Computed values

formula, case, theory, remark, result
a free-standing (001) film of 4 cation layers cut from polar orthorhombic (Pca21) ZrO2, "polar axis c, bare, faces named by its polarization as cut", HSE06 on r2SCAN+rVV10 geometries, "not checked against measurements; the film left that phase as it relaxed, and what it became depends on the search", "surface excess energy per unit area relative to the parent crystal, averaged over both sides 1.314 J m-2; E_rel (reference: bulk monoclinic P21/c) 609.9 meV per cation; vacuum level step across the film (positive-polarization side minus negative-polarization side) 0.00 eV"
polar o-phase (Pca21) HfO2 (101) film with 8 layers of metal ions and vacuum on both sides, "polar axis along c, 1 O per surface replaced by 2 F each, per 36 Å² cell", HSE06 on r2SCAN+rVV10 geometries, not checked against measurements; includes the effect of the field from its faces' net charge; it may have no barrier to the lower form; only metastable, "surface excess energy per unit area, averaged over the top and bottom surfaces and referenced to the crystal and free HF and H2O at 0 K 0.496 J m-2; formation energy relative to bulk monoclinic P21/c and gas-phase HF and H2O at 0 K 213.2 meV per cation; surface reaction energy for HF on the bare film, per O swapped for 2 F with H2O eliminated (negative if downhill) -3.243 eV"